DFT results

1. YLuCu2In4 intermetallic [Amm2]: hybrid DFT (HSE06) calculated electronic band gap 0.0 eV
2. wolframite-type InVO4 [P2/c], (100) in-plane biaxial strain of -1%: DFT (r2SCAN) calculated electronic band gap 2.0 eV
3. Y3Fe2Au intermetallic [P4/mmm], in the unit cell of Y3Ru2Au: HSEsol total magnetic moment per atom 0.9 μB per atom
4. AgZn5 intermetallic [Cmmm], (001) in-plane biaxial strain of +1.2%: DFT (r2SCAN) near-Fermi-level density of states (DOS, window half-width ≈ 0.2 eV) 0.273 states/eV per atom, average in-plane stress (tensile positive) 1.484 GPa